Calculated properties

Formula & Space group & Method & Incompressibility [GPa] \\
\hline
tetragonal Ni3Co2Fe3Mn2 & #123 & PET-OMat-S (machine-learned potential) & 120 \\
tetragonal Mo5VGe2 & #115 & MACE-MPA-0 (machine-learned potential) & 244 \\
Ba2SrPbTe4 & P2/m & N12 & 33 \\
cubic AlCoRuZr & #216 & MACE-MPA-0 (machine-learned potential) & 182 \\
trigonal Zn6STe5 & #156 & PET-OMat-S (machine-learned potential) & 45 \\
MgPd6Ga & P4/mmm & HSE06 & 148 \\
orthorhombic Co6WTa & #25 & PET-OMat-S (machine-learned potential) & 237 \\
orthorhombic WVB4 & #47 & HSE06 & 334 \\
tetragonal Bi5SnBa2 & #107 & r2SCAN & 35 \\
orthorhombic Ag3PdLa4 & #25 & SevenNet-l3i5 (machine-learned potential) & 50 \\
orthorhombic SnInCuSe4 & #74 & PET-OMat-S (machine-learned potential) & 56 \\
BaRhSeO6 & P312 & MACE-MPA-0 (machine-learned potential) & 87 \\